Computed values

| Compound | Space group | System | Theory | Remark | Result |
|---|---|---|---|---|---|
| surface reaction TaCl5* → TaCl4* + Cl* on silicon-terminated TaSi2(10-12) precovered with 6.5 CH3/nm² | - | A = 1.53 nm² | RPBE//rev-vdW-DF2 | the surface itself rearranges; the layer rearranges into a higher form than its reference, and a lower one may exist; getting through the layer probably has a higher barrier; no saddle, and the path may rise further | E_max of the proposed path vs. gas-phase reactant 3.06 eV |
| a-In–Ga–Zn–O with cation ratio In:Ga:Zn = 1:3:6 | - | Zn atom (bonded to 4 O; 2.70 Å from the defect) at interstitial H (charge -1; as a hydroxyl; nearest metals Zn at 2.3 Å, Zn at 2.3 Å, Zn at 2.6 Å, Zn at 2.7 Å and In at 2.8 Å) | LAK on r2SCAN geometries | such values missed their lab check; a learned potential made the glass; metals trap two of the electrons, and in HSE06 such forms are almost never as stable as charge +1 | C_Q(⁶⁷Zn) -19.0 MHz |
| SiH2Cl2* → SiH2Cl* + Cl* on Co/Si-terminated CoSi(100) with 4.3 preadsorbed PF3 per nm² | - | A = 1.17 nm² | r2SCAN+rVV10//rev-vdW-DF2 | not checked against measurements; the slab's lower magnetic state isn't used | reaction energy with each species adsorbed separately -0.30 eV |
| ZnGaInO4 | P2/m | vacancy on the In sublattice adjacent to Sn on the Ga site, with an ordered cation distribution, In sublattice site surrounded by 6 O at 2.19 Å on average, net spin moment 2 μB when the charge is +2 and 1 μB when it is +1 | HSE | the same atoms are lower as another defect; from an extrapolated curve; such barriers missed their lab check, and real ones can be far lower | height of the crossing point above the initial-state minimum in the configuration coordinate diagram, electron capture at q = +2 0.30 eV; non-radiative electron-capture barrier by Marcus theory, starting from charge state +2 0.38 eV; classical barrier for hole capture at charge state +1 (configuration-coordinate diagram) 0.05 eV; Marcus barrier for hole capture in charge state +1 0.06 eV |
| hydroxylated (001) surface of monoclinic HfO2 with 7.6 bridging OH groups per nm² | - | N atom (in C8H26N4Zr; bonded to 2 C and Zr; one of 2 alike) of reacted Zr(NMe2)4 (turned into C8H26N4Zr (with H2 from the slab, on O)), θ = 0.95 nm⁻² | PBEsol ΔSCF on r2SCAN+rVV10 geometries | not checked against measurements; other products may be lower | core-level shift (CLS) of N 1s relative to N with 2 C and one Zr as bonded neighbours in the isolated Zr(NMe2)4 molecule 0.16 eV |
| Au on Si's site with added H near the interface of HfO2/SiO2 on Si0.75Ge0.25(001) strained to Si | - | 3.0 Å into the Si0.75Ge0.25 from interface 1, the upper (001) face of Si0.75Ge0.25 against SiO2 | r²SCAN | one site in one model; shallow levels aren't counted | most stable defect charge state with the Fermi energy at the valence-band maximum of Si0.75Ge0.25 0.00 e; q(E_F = E_CBM), Si0.75Ge0.25 -1 e |
| ordered Hf0.5Zr0.5O2 | Pc | Ti on the Hf site adjacent to N on the O site, polar orthorhombic phase, Hf and Zr in alternate (001) planes, charge 0, spin 1/2, on the O site with 2 Hf and 1 Zr at a mean 2.11 Å, about C1 symmetry, nucleus: Ti with 1 N at 1.94 Å and 6 O at 2.02 to 2.32 Å, part of the defect, 1.94 Å from the atom with the most spin | PBEsol on HSE06 geometries | transition-metal guests' couplings missed their lab check; this charge is never the stable one | ⁴⁷Ti Fermi contact term a_iso 3.47 MHz; ⁴⁷Ti anisotropic hyperfine coupling b (A∥ = a + 2b) -0.47 MHz |
| amorphous In-Zn mixed oxide with a molar In-to-Zn ratio of 1:3 | - | Zn atom (bonded to 5 O and 1 H; to 5 O without the defect; 2.07 Å from the defect) at an O vacancy holding one H (charge -1; as H on metal; the missing O was bonded to 1 In and 3 Zn; nearest metals Zn at 1.3 Å, In at 2.0 Å, Zn at 2.1 Å, Zn at 2.3 Å and Zn at 3.1 Å) | r²SCAN | not checked against measurements; a learned potential made the glass; it may ionize in a larger cell; metals trap two of the electrons, and in HSE06 such forms are almost never as stable as charge +1; without the cell's charged background, about 0.2 eV higher per unit of positive charge; with the core hole its sign may differ | Zn 1s binding energy shift without final-state effects, relative to the Zn average in the defect-free film -0.16 eV; ΔE_B(Zn 1s, initial state) with respect to the same site in the defect-free cell 0.03 eV |
| reaction NiI* → Ni* + I* on Ni/Si-terminated NiSi(010) (axes b < a < c) | - | - | optB88-vdW//rev-vdW-DF2 | this method puts whole depositions too far uphill | reaction energy with each species adsorbed separately 0.17 eV |
| Ru(hfac)2(CO)2/(CH3)2NNH2 thermal ALD of Ru on Ru(0001) | - | doses: 10 Pa for 2 s then 100 Pa for 10 s, with 5 s purges, hfac: hexafluoroacetylacetonate | a mean-field microkinetic model on optB88-vdW//rev-vdW-DF2 (worse than guessing on published processes) | this model missed its lab check; the model has no sink for the precursor's carbon, so any that stays limits growth; self-limited growth, with solid C favoured | net growth per cycle (GPC) of Ru at 300 °C 0.31 atoms/nm²; net growth per cycle (GPC) of Ru at 400 °C 0.33 atoms/nm² |
| interstitial In near the interface of amorphous SiO2 on amorphous InGaZnO4 (model 2) | - | 0.6 Å into the amorphous SiO2 from interface 1, bonded to 6 O at charge +3, bonded to 6 O at charge +1, Fermi level at the VBM of amorphous InGaZnO4, against tetragonal In | HISS | one site in one model; a hybrid's energy for a metal is a doubtful reference; not checked against measurements | formation energy of the defect with charge q = +2 -5.06 eV; formation energy of the defect with charge q = +1 -2.77 eV |
| Pt | Fm-3m | In on Pt's site at the 1/2⟨110⟩ edge dislocation, Burgers vector 1/2⟨110⟩, line along ⟨112⟩, glide plane (111), one defect per 9.6 Å of line | RPBE on PBEsol geometries | the same calculation in r2SCAN missed its lab check in other metals | defect–dislocation binding energy, positive for attraction 0.46 eV |